Ag₂CuIn₄ (C2/m), at a pressure of 2 GPa
functional: PET-OMat-S (machine-learned potential)
volume: 21.4 Å³/atom

CuZnS2 (P3m1)
functional: SevenNet-l3i5 (machine-learned potential)
volume: 19.0 Å³/atom

CoNi₅Pd₃Pt (Pm), +3% (001) biaxial strain
functional: SevenNet-l3i5 (machine-learned potential)
remark: doubtful: it relaxed to a cell whose proportions differ from the given one's by over 8%
volume: 13.0 Å³/atom

Mo₁₃Nb₃ (Amm2), at a pressure of 5 GPa
functional: r2SCAN
volume: 15.7 Å³/atom